1. Zr5Pb3As (zirconium lead arsenide) (space group P63/mcm), neutral V_Pb, cell size N_atoms = 36: r2SCAN average nearest-neighbor outward relaxation at the defect site -0.028 Å, largest displacement magnitude among host-lattice atoms 0.087 Å
2. YCuZnAl2 (space group I4mm), neutral Al-on-Y antisite, 25-atom cell: r2SCAN average nearest-neighbor outward relaxation at the defect site -0.004 Å, largest displacement magnitude among host-lattice atoms 0.117 Å
3. CdZn5O6 (space group P31m), neutral Cd-on-Zn antisite (site 1 of 2), 36-atom cell: r2SCAN average nearest-neighbor outward relaxation at the defect site 0.188 Å, largest displacement magnitude among host-lattice atoms 0.224 Å
4. Ca3Cu2O4Br2 (space group I4/mmm), neutral V_Ca (8-fold site), cell size N_atoms = 33: r2SCAN+D3(BJ) average nearest-neighbor outward relaxation at the defect site 0.109 Å, largest displacement magnitude among host-lattice atoms 0.240 Å
5. GaAl4P4As (space group Cm), neutral Al-on-P antisite (site 2 of 4), 30-atom cell: r2SCAN average nearest-neighbor outward relaxation at the defect site 0.167 Å, largest displacement magnitude among host-lattice atoms 0.190 Å
6. V3FeGaSe8 (vanadium iron gallium selenide) (space group R3m), neutral Vac_Se (next to 1 Fe, 1 Ga and 2 V), cell size N_atoms = 26: r2SCAN average nearest-neighbor outward relaxation at the defect site 0.026 Å, largest displacement magnitude among host-lattice atoms 0.380 Å
7. intermetallic Ti2VPd9 (space group P4/mmm), neutral Vac_Pd (site 1 of 4), cell size N_atoms = 48: r2SCAN average nearest-neighbor outward relaxation at the defect site -0.038 Å, largest displacement magnitude among host-lattice atoms 0.052 Å
8. Y2CuSe (yttrium copper selenide) (space group R-3m), neutral V_Cu, cell size N_atoms = 28: r2SCAN average nearest-neighbor outward relaxation at the defect site 0.002 Å, largest displacement magnitude among host-lattice atoms 0.081 Å
9. intermetallic Ir3Al4 (space group R-3m), neutral V_Al (13-fold site), cell size N_atoms = 28: r2SCAN average nearest-neighbor outward relaxation at the defect site -0.023 Å, largest displacement magnitude among host-lattice atoms 0.036 Å
10. TaW4S9Te (space group R3m), neutral W vacancy (site 2 of 4), 45-atom cell: r2SCAN+rVV10 average nearest-neighbor outward relaxation at the defect site 0.040 Å, largest displacement magnitude among host-lattice atoms 0.364 Å
11. intermetallic ScAu4Zn3 (space group P4/mmm), neutral V_Zn (site 2 of 3), cell size N_atoms = 32: r2SCAN average nearest-neighbor outward relaxation at the defect site 0.001 Å, largest displacement magnitude among host-lattice atoms 0.260 Å
12. Ti6NbMoC4 (space group R3m), neutral Nb-on-Ti antisite (site 2 of 2), 24-atom cell: r2SCAN average nearest-neighbor outward relaxation at the defect site 0.017 Å, largest displacement magnitude among host-lattice atoms 0.021 Å
13. Ga7AlTe4Se4 (space group P3m1), neutral Se-on-Ga antisite (site 6 of 7), 48-atom cell: r2SCAN+D3(BJ) average nearest-neighbor outward relaxation at the defect site 0.250 Å, largest displacement magnitude among host-lattice atoms 0.627 Å
14. Sr2OsO6 (strontium osmium oxide) (space group P-3), neutral V_Sr, cell size N_atoms = 27: r2SCAN average nearest-neighbor outward relaxation at the defect site 0.041 Å, largest displacement magnitude among host-lattice atoms 0.669 Å
15. Ba3Rh7B2 (barium rhodium boride) (space group C2/m), neutral V_Ba (20-fold site), cell size N_atoms = 36: r2SCAN average nearest-neighbor outward relaxation at the defect site -0.086 Å, largest displacement magnitude among host-lattice atoms 0.669 Å
16. Pd5Cu2Sb (space group Fmmm), neutral Pd vacancy (site 1 of 3), 32-atom cell: r2SCAN average nearest-neighbor outward relaxation at the defect site -0.073 Å, largest displacement magnitude among host-lattice atoms 0.634 Å
17. Sc2Ga2GeO8 (space group C2/m), neutral Ge_Ga, cell size N_atoms = 26: r2SCAN average nearest-neighbor outward relaxation at the defect site 0.053 Å, largest displacement magnitude among host-lattice atoms 0.115 Å
18. In4AlPSb4 (space group Cm), neutral V_In (site 3 of 4), cell size N_atoms = 30: r2SCAN average nearest-neighbor outward relaxation at the defect site -0.441 Å, largest displacement magnitude among host-lattice atoms 0.553 Å
19. Ni3CuS8 (nickel copper sulfide) (space group R-3), neutral V_S (next to 1 Cu, 2 Ni and 1 S), cell size N_atoms = 24: PBEsol average nearest-neighbor outward relaxation at the defect site 0.060 Å, largest displacement magnitude among host-lattice atoms 0.136 Å
20. LaGa3Al (space group I4mm), neutral La-on-Al antisite, 25-atom cell: r2SCAN average nearest-neighbor outward relaxation at the defect site 0.303 Å, largest displacement magnitude among host-lattice atoms 0.558 Å
21. intermetallic Ru2NiAl2 (space group I4mm), neutral V_Al (8-fold site), cell size N_atoms = 25: r2SCAN average nearest-neighbor outward relaxation at the defect site -0.141 Å, largest displacement magnitude among host-lattice atoms 0.217 Å
22. Ti3GaCN (space group P-3m1), neutral V_Ti (next to 6 N), cell size N_atoms = 48: r2SCAN average nearest-neighbor outward relaxation at the defect site 0.082 Å, largest displacement magnitude among host-lattice atoms 0.089 Å
23. Ga3Al3P4Sb2 (space group Cm), neutral Sb-on-P antisite (site 3 of 4), 36-atom cell: r2SCAN average nearest-neighbor outward relaxation at the defect site 0.194 Å, largest displacement magnitude among host-lattice atoms 0.214 Å
24. In6N2P3Sb (space group Pm), neutral In_P (site 1 of 3), cell size N_atoms = 24: r2SCAN average nearest-neighbor outward relaxation at the defect site 0.190 Å, largest displacement magnitude among host-lattice atoms 0.317 Å
25. Zn4S2SeTe (space group P3m1), neutral V_S (site 1 of 2), cell size N_atoms = 32: PBEsol average nearest-neighbor outward relaxation at the defect site -0.212 Å, largest displacement magnitude among host-lattice atoms 0.879 Å
26. intermetallic LaScZn2 (space group P4/mmm), neutral V_Sc, cell size N_atoms = 32: r2SCAN average nearest-neighbor outward relaxation at the defect site -0.106 Å, largest displacement magnitude among host-lattice atoms 0.154 Å
27. HfCoSi (hafnium cobalt silicide) (space group Pnma), neutral Co_Si, cell size N_atoms = 24: r2SCAN average nearest-neighbor outward relaxation at the defect site -0.034 Å, largest displacement magnitude among host-lattice atoms 0.136 Å
28. MgCr2Te4 (space group Fd-3m), neutral Cr vacancy, 28-atom cell: r2SCAN average nearest-neighbor outward relaxation at the defect site 0.102 Å, largest displacement magnitude among host-lattice atoms 0.134 Å
29. intermetallic HfNi4Au (space group F-43m), neutral V_Ni, cell size N_atoms = 24: r2SCAN average nearest-neighbor outward relaxation at the defect site -0.033 Å, largest displacement magnitude among host-lattice atoms 0.039 Å
30. Zr5Pb3P (space group P63/mcm), neutral P vacancy, 36-atom cell: r2SCAN average nearest-neighbor outward relaxation at the defect site -0.017 Å, largest displacement magnitude among host-lattice atoms 0.188 Å
31. MnNi5Sb (manganese nickel antimonide) (space group P4/mmm), neutral Sb_Ni (12-fold site), cell size N_atoms = 28: r2SCAN average nearest-neighbor outward relaxation at the defect site 0.074 Å, largest displacement magnitude among host-lattice atoms 0.129 Å
32. intermetallic Mg2Zr3Pd3 (space group P63/mcm), neutral Mg_Zr, cell size N_atoms = 32: r2SCAN average nearest-neighbor outward relaxation at the defect site -0.007 Å, largest displacement magnitude among host-lattice atoms 0.064 Å